DFT results

formula & symmetry & case & functional & remark & formation energy [eV] \\
\hline
NbW$_{3}$S$_{3}$Se$_{5}$ & Cm & neutral tungsten vacancy (V$_{\mathrm{W}}$) (site 1 of 3), supercell size: 24 atoms, reference: pure elements & optB88-vdW & doubtful: it includes the strain energy of another functional's geometry & 4.68 \\
La$_{2}$Pd$_{4}$AuSb$_{3}$ & P$\bar{4}$m2 & neutral antimony vacancy (V$_{\mathrm{Sb}}$) (4-fold site), supercell size: 30 atoms, reference: pure elements & r²SCAN & doubtful: it includes the strain energy of another functional's geometry & 1.98 \\
PdAu$_{2}$Al$_{6}$ & C2/m & neutral aluminum vacancy (V$_{\mathrm{Al}}$) (next to 6 Al, 2 Au and 2 Pd), supercell size: 45 atoms, reference: pure elements & PET-OMat-S (machine-learned potential) & - & 1.73 \\
Ga$_{6}$NP$_{5}$ & C222 & neutral phosphorus self-interstitial (P$_{\mathrm{i}}$), supercell size: 24 atoms, reference: pure elements & MACE-MPA-0 (machine-learned potential) & - & 1.14 \\
AuHf3N & Pm-3m, No. 221 & neutral Au vacancy defect, 40-atom supercell, referenced to the pure elements & r²SCAN & - & 4.56 \\
CaRu2Zn2B & P4/mmm & neutral B vacancy, 24-atom cell, from the pure elements & PET-MAD-S 1.6 (machine-learned potential) & - & 1.81 \\
BSF & Amm2 & neutral sulfur vacancy (V$_{\mathrm{S}}$), supercell size: 24 atoms, reference: pure elements & r2SCAN+D3(BJ) & doubtful: the cell, or its vacuum, may be too small for this result & 4.07 \\
KBa2BiO & P4/mmm & neutral Bi vacancy, 40-atom cell, from the pure elements & PET-OMat-S (machine-learned potential) & - & 2.87 \\
Ba$_{3}$Al$_{5}$ & P6$_{3}$/mmc & neutral aluminum vacancy (V$_{\mathrm{Al}}$) (10-fold site), Al-rich limit, 32-atom supercell & vdW-DF-cx & doubtful: it includes the strain energy of another functional's geometry & 1.82 \\
NbRuNiAl & I-4m2 & neutral Al vacancy, 32-atom cell, from the pure elements & PET-OMat-S (machine-learned potential) & - & 2.65 \\
W$_{2}$V$_{2}$S$_{7}$Se & Cm & neutral tungsten vacancy (Vac$_{\mathrm{W}}$) (next to 5 S and 1 Se), supercell size: 24 atoms, reference: pure elements & rVV10 & doubtful: it relaxed to a cell whose proportions differ from the given one's by over 8% & 4.89 \\
InAl$_{5}$N$_{5}$P & Cm & neutral phosphorus-on-nitrogen antisite (P$_{\mathrm{N}}$) (site 4 of 5), supercell size: 36 atoms, reference: pure elements & PET-MAD-S 1.6+D3(BJ) (machine-learned potential) & - & 3.48 \\
YScZn6 & P4/mmm & neutral Y-on-Sc antisite, 32-atom cell, from the pure elements & r2SCAN+SOC & - & 0.03 \\
antiperovskite rubidium auride oxide & Pm$\bar{3}$m & neutral argon interstitial (Ar$_{\mathrm{i}}$), supercell size: 40 atoms, reference: pure elements & HSE & doubtful: it includes the strain energy of another functional's geometry & 1.01 \\
TiRu$_{3}$O$_{8}$ & P2/m & neutral titanium vacancy (V$_{\mathrm{Ti}}$), supercell size: 48 atoms, reference: pure elements & HSE & doubtful: it includes the strain energy of another functional's geometry & 12.34 \\
YPdAl & Pnma & neutral N interstitial, 24-atom cell, from the pure elements & TM & doubtful: it includes the strain energy of another functional's geometry & -1.10 \\
Ba$_{2}$LaNbO$_{6}$ & R$\bar{3}$ & neutral barium vacancy (V$_{\mathrm{Ba}}$), supercell size: 30 atoms, reference: pure elements & r²SCAN & - & 8.26 \\
BaSrZn$_{2}$SiSn & P3m1 & neutral zinc vacancy (V$_{\mathrm{Zn}}$) (next to 3 Sn), supercell size: 24 atoms, reference: pure elements & r²SCAN & - & 0.95 \\
Ca$_{2}$RuPt$_{3}$Si$_{4}$ & P$\bar{4}$m2 & neutral platinum vacancy (V$_{\mathrm{Pt}}$) (4-fold site), supercell size: 40 atoms, reference: pure elements & GGA-PBEsol & - & 3.49 \\
Y2InSn2 & P4/mbm & neutral Sn vacancy, 30-atom cell, from the pure elements & r²SCAN & doubtful & 1.09 \\
Mg$_{3}$CdZn$_{2}$O$_{6}$ & C222 & neutral zinc vacancy (V$_{\mathrm{Zn}}$), supercell size: 48 atoms, reference: pure elements & MACE-MPA-0 (machine-learned potential) & - & 3.96 \\
InGaAl3As5 & Cm & neutral As vacancy (site 4 of 5), 30-atom cell, from the pure elements & GGA-PBEsol & - & 3.40 \\
MgHgSe2 & P1 & neutral Se vacancy (site 2 of 4), 32-atom cell, from the pure elements & GGA-PBEsol & - & 1.49 \\
Zr$_{6}$CoAs$_{2}$ & P31m & neutral zirconium self-interstitial (Zr$_{\mathrm{i}}$), supercell size: 27 atoms, reference: pure elements & r²SCAN & - & 5.17 \\
MgScZn$_{3}$ & P2$_{1}$/m & neutral zinc vacancy (V$_{\mathrm{Zn}}$) (3-fold site), supercell size: 40 atoms, reference: pure elements & DFT-LDA & doubtful: it includes the strain energy of another functional's geometry & 1.79 \\
Au$_{8}$Cu & I4/mmm & neutral oxygen interstitial (O$_{\mathrm{i}}$), Cu-rich limit, 27-atom supercell & HSE & doubtful: it includes the strain energy of another functional's geometry & 1.81 \\
HfZr$_{3}$Sn$_{2}$N$_{2}$ & P3m1 & neutral nitrogen vacancy (V$_{\mathrm{N}}$) (next to 3 Hf and 3 Zr), supercell size: 32 atoms, reference: pure elements & OFR2 & doubtful: it includes the strain energy of another functional's geometry & 3.89 \\
La$_{2}$Ir$_{2}$Cu & C2/m & neutral copper vacancy (V$_{\mathrm{Cu}}$), supercell size: 30 atoms, reference: pure elements & PET-OMAD-S (machine-learned potential) & - & 1.20 \\
Ta$_{7}$NbN$_{4}$ & P3m1 & neutral tantalum vacancy (V$_{\mathrm{Ta}}$) (site 1 of 7), supercell size: 48 atoms, reference: pure elements & HSE & doubtful: it includes the strain energy of another functional's geometry & 2.60 \\
ZrCu$_{5}$Al$_{7}$ & C2 & neutral zirconium-on-aluminum antisite (Zr$_{\mathrm{Al}}$) (next to 9 Al, 4 Cu and 1 Zr), supercell size: 26 atoms, reference: pure elements & r²SCAN & - & 0.75 \\
potassium dichloroiodate (KICl$_{2}$) & C2/c & neutral chlorine vacancy (V$_{\mathrm{Cl}}$), supercell size: 32 atoms, reference: pure elements & WC & doubtful: it includes the strain energy of another functional's geometry & 1.80 \\
Zr$_{2}$PdSi$_{2}$ & Immm & neutral silicon vacancy (V$_{\mathrm{Si}}$), supercell size: 35 atoms, reference: pure elements & HSE & doubtful: it includes the strain energy of another functional's geometry & 3.06 \\